Computed values

MnPt6Au in P4/mmm by r2SCAN + spin-orbit coupling → MCA constant -0.91 MJ/m³, E_MCA -0.70 meV per magnetic atom